Simulation summary

Task: estimate the HSE06 result for a substitutional Si impurity at the Hf site paired with an O-site vacancy in HfZrO4 (hafnium zirconium oxide) (space group Pc) (at an O site coordinated by 2 Hf and 1 Zr (mean distance 2.11 Å), magnetic moment 0 μB in charge state 0 and 1 μB in charge state -1, metastable configuration in charge state 0).
Answer: transition level above valence band (0/-1) 4.64 eV and transition level below conduction band (0/-1) 0.97 eV

Task: estimate the HSE06 result for a substitutional H impurity at the P site in Ga3AlP4 (gallium aluminum phosphide) (space group P-43m) (alloy with ordered site occupancies) (remark: a charge may not be stable).
Answer: transition level above valence band (0/-1) 1.73 eV, transition level below conduction band (0/-1) 0.56 eV, transition level above valence band (-1/-2) 1.80 eV and transition level below conduction band (-1/-2) 0.49 eV

Q: What does HSE06 on r²SCAN geometries give for an extra Sn atom in amorphous SiOCN with 11% H (mean over cells' lowest sites) (remark: not checked against measurements; the glass is a bond-switching model)?
A: The transition level above valence band (+2/0) is 1.98 eV.

Task: estimate the HISS result for a substitutional Sb impurity at the N site in 2H-AlN (total spin moment of 1 μB in the +1 charge state and 0 μB in the 0 charge state) (remark: this method missed its lab check).
Answer: transition level above valence band (+1/0) 2.37 eV and transition level below conduction band (+1/0) 4.24 eV